BaAu12Ga6 (R-3m) / r2SCAN meta-GGA / average Bader charge of Ba 1.41 e / average Bader charge of Au -0.46 e / average Bader charge of Ga 0.69 e
ordered Sr$_{0.25}$Ca$_{0.75}$Au (P4/mmm) / r2SCAN meta-GGA / average Bader charge of Sr 1.34 e / average Bader charge of Ca 1.39 e / average Bader charge of Au -1.38 e
Ti$_2$PdAu$_2$ (Cmcm) / r2SCAN meta-GGA / average Bader charge of Ti 1.39 e / average Bader charge of Pd -1.17 e / average Bader charge of Au -0.81 e
Zr$_8$Co$_3$Au (C222) / r2SCAN meta-GGA / average Bader charge of Zr 0.86 e / average Bader charge of Co -1.62 e / average Bader charge of Au -2.05 e
NbCr$_3$Ga$_2$C$_2$ (P3m1) / r2SCAN meta-GGA / average Bader charge of Nb 1.16 e / average Bader charge of Cr 1.05 e / average Bader charge of Ga -0.51 e / average Bader charge of C -1.64 e
W$_2$MoS$_6$ (P3m1) / r2SCAN+rVV10 / average Bader charge of W 1.46 e / average Bader charge of Mo 1.31 e / average Bader charge of S -0.70 e
Sc$_3$Pd$_2$Zn$_7$ (R$\bar{3}$m) / r2SCAN meta-GGA / average Bader charge of Sc 1.52 e / average Bader charge of Pd -0.85 e / average Bader charge of Zn -0.41 e
Ti$_3$Pt$_4$As$_4$ (I$\bar{4}$2m) / r2SCAN meta-GGA / average Bader charge of Ti 1.59 e / average Bader charge of Pt -1.01 e / average Bader charge of As -0.18 e
hcp Dy (P6$_3$/mmc) / r2SCAN meta-GGA / average Bader charge of Dy 0.01 e
TbFeC2 (Amm2) / r2SCAN meta-GGA / average Bader charge of Tb 1.75 e / average Bader charge of Fe 0.42 e / average Bader charge of C -1.09 e
Al3CrO6 (Pc) / r2SCAN+U / average Bader charge of Al 2.59 e / average Bader charge of Cr 1.86 e / average Bader charge of O -1.60 e
CaPb$_3$ (Pm$\bar{3}$m) / r2SCAN meta-GGA / average Bader charge of Ca 1.34 e / average Bader charge of Pb -0.45 e